monoclinic In5PAs2Sb2 (#12)
functional: vdW-DF-cx
volume: 25.0 Å³ per atom

kesterite-type CZTS, uniaxial strain ε = +2% along [001]
functional: HSE12s
lowest optical phonon at the zone centre (negative if imaginary): 76.03 cm⁻¹

tetragonal strontium orthogermanate (#139), (001) plane strained biaxially by +0.5%
functional: PET-MAD-S 1.6 (machine-learned potential)
volume: 13.1 Å³ per atom

hexagonal Ag5Sn (#189), (0001) plane strained biaxially by +2%
functional: r2SCAN
computed band gap: 0.00 eV